Computed values

## SnSi7C3Ge5 in R3m, +0.75% shear strain between [1-100] and [11-20]
HSE results
computed band gap: 0.0 eV

## BaMoF₆ in R-3
EV93 results
remark: doubtful: the average over energy may be far from the value at the Fermi level itself, and can even change the other way
density of states N(E) averaged over approximately E_F ± 0.2 eV: 0.991 states/eV per atom

## RuFeCoGa in P-42m
GGA-PBEsol results
net magnetization: 1.0 Bohr magnetons per atom

## Zr₃Ta₃In₂ in I4mm, at the lattice parameters of Ta₃Nb₃In₂
r2SCAN+SOC results
density of states N(E) averaged over approximately E_F ± 0.2 eV: 0.708 states/eV per atom

## ordered Al₀.₂₅Ga₀.₇₅SCl in Cm
PET-OMAD-S+D3(BJ) (machine-learned potential) results
formation energy: -1.1 eV/atom

## La₄Pd₃Rh in P-1, 50% unlike-species pairs, P1 ordering
PET-MAD-S 1.6 (machine-learned potential) results
transverse sound velocity v_t of the polycrystalline aggregate: 1.299 km s⁻¹
Debye temperature from elastic constants: 150.4 K

## InB₂NSb₂ in Cm
HSE results
computed band gap: 0.0 eV

## ScRhSnAl₄ in P4/mmm
GGA-PBEsol results
density of states N(E) averaged over approximately E_F ± 0.2 eV: 0.340 states/eV per atom

## NbRh₇ in Fm-3m
MACE-MPA-0 (machine-learned potential) results
remark: without LO-TO splitting
highest-frequency Γ mode without LO–TO splitting: 231 cm-1

## Pd3Co2AgIn2 in R3m
HSE results
remark: doubtful
formation energy: -0.4 eV/atom

## Pb₂HgSe₂Te in Cm
GGA-PBEsol results
frequency of the lowest Γ-point optical mode (negative values denote imaginary frequencies): 28.23 cm-1

## antiperovskite Ba₃SnO, (110)-plane biaxial strain: +1.2%
PBE0-1/3 results
strain energy: 3.049 meV/atom
mean biaxial stress (tension positive): 1.163 GPa